## TaNbMo2 [Pmmm], neutral Ta-on-Mo antisite (TaMo) (next to 4 Mo and 4 Nb), 32 atoms/cell
DFT-r2SCAN results
density of states within about 0.4 eV of the Fermi energy: 0.730 states/eV per atom